First-principles data

W2CrSe4Te2 (P3m1, trigonal) by DD-RSH-CAM (remark: not the ground state; doubtful) -> theoretical maximum bandgap in the neighbourhood of the Fermi energy 1.193 eV
ordered Mg0.75Hg0.25S (Cmmm, orthorhombic) by DD-r2SCANH -> theoretical maximum bandgap in the neighbourhood of the Fermi energy 1.534 eV, theoretical electronic gap between occupied and empty levels 1.534 eV